| crystal | case | theory | remark | lowest segregation energy relative to the same kind of site in bulk TiSi₂ (negative if bound) [eV] |
|---|---|---|---|---|
| Sn substituting for Ti at the (011) twin boundary in C54 TiSi2 | 0.88 solute atoms per nm², with a the shortest axis and c the longest | DFT-r2SCAN | not checked against measurements | -0.84 |